DFT results

LDA run on Sc2Al2GeO8 (space group C2/m) finished: hole eff. mass (directional harmonic avg.) = 1.681 m0
TASK run on Sn6SiO8 (space group F-43m) (remark: doubtful) finished: hole eff. mass (directional harmonic avg.) = 1.585 m0
r²SCAN run on MgHg3S4 (space group P-43m) finished: hole eff. mass (directional harmonic avg.) = 0.265 m0, G_VRH = 15.84 GPa, VRH Young's modulus = 43.60 GPa, c11 = 70.33 GPa, c12 = 53.12 GPa
GGA-PBEsol run on Pd2SiGeS8 (space group P-1) finished: hole eff. mass (directional harmonic avg.) = 0.883 m0
HSE run on Sn6SeTe5 (space group C2/m) (remark: doubtful: the gap is so narrow that the bands may be inverted) finished: hole eff. mass (directional harmonic avg.) = 0.045 m0
r2SCAN+SOC run on MgCdZn4Se2Te4 (space group C222) finished: hole eff. mass (directional harmonic avg.) = 0.250 m0
r²SCAN run on ScSnSbTe4 (space group R3m) finished: hole eff. mass (directional harmonic avg.) = 0.507 m0
TASK run on BaCu2SiS4 (space group I-42m) finished: hole eff. mass (directional harmonic avg.) = 0.905 m0
LDA run on CaSnSe2 (space group R-3m) finished: hole eff. mass (directional harmonic avg.) = 0.242 m0
SCAN+rVV10 run on LiRbK2OI2 (space group I4mm) (remark: doubtful) finished: hole eff. mass (directional harmonic avg.) = 1.722 m0
GGA-PBEsol run on K2ScTlI6 (space group R3) finished: hole eff. mass (directional harmonic avg.) = 1.093 m0, G_VRH = 4.00 GPa, VRH Young's modulus = 10.89 GPa, c11 = 21.81 GPa, c12 = 14.18 GPa
BEEF-vdW run on Zn2SeTe (space group I-42d) finished: hole eff. mass (directional harmonic avg.) = 0.207 m0
r²SCAN run on Cu2ZnHfSe4 (space group I-4) (remark: doubtful) finished: hole eff. mass (directional harmonic avg.) = 0.764 m0
GGA-PBEsol run on AcZn2PN4 (space group I-42m) finished: hole eff. mass (directional harmonic avg.) = 0.751 m0, G_VRH = 72.99 GPa, VRH Young's modulus = 190.2 GPa, c11 = 279.3 GPa, c12 = 132.8 GPa
mBEEF run on CsPbO6I (space group P312) (remark: doubtful) finished: hole eff. mass (directional harmonic avg.) = 5.176 m0
GGA-PBEsol run on Cs4GaI5 (space group I4) (remark: doubtful) finished: hole eff. mass (directional harmonic avg.) = 2.913 m0
LDA run on Mg4SSe2Te (space group P-4m2) (remark: doubtful) finished: hole eff. mass (directional harmonic avg.) = 0.652 m0
SCAN+rVV10 run on La2TeSeS (space group P2/m) (remark: doubtful) finished: hole eff. mass (directional harmonic avg.) = 0.885 m0
optPBE-vdW run on Ca3SSe2 (space group P-3m1) finished: hole eff. mass (directional harmonic avg.) = 0.466 m0, G_VRH = 35.80 GPa, VRH Young's modulus = 87.33 GPa, c11 = 97.12 GPa, c12 = 26.26 GPa
vdW-DF2 run on LiAgAl2S4 (space group I-42m) (remark: doubtful) finished: hole eff. mass (directional harmonic avg.) = 1.232 m0
r²SCAN run on Al2TeSe4 (space group I4/m) finished: hole eff. mass (directional harmonic avg.) = 0.957 m0
GGA-PBEsol run on K2PdH2 (space group I4/mmm) finished: hole eff. mass (directional harmonic avg.) = 1.094 m0, G_VRH = 11.03 GPa, VRH Young's modulus = 27.93 GPa, c11 = 34.40 GPa, c12 = 16.14 GPa
GGA-PBEsol run on Ca2P2O7 (space group C2/m) finished: hole eff. mass (directional harmonic avg.) = 2.480 m0, G_VRH = 44.94 GPa, VRH Young's modulus = 116.7 GPa, polycrystalline Poisson's ratio ν (Hill average) = 0.298, longitudinal sound velocity v_l (polycrystalline) = 7.277 km s⁻¹
LDA run on GaAlTeS2 (space group Cmc21) finished: hole eff. mass (directional harmonic avg.) = 0.363 m0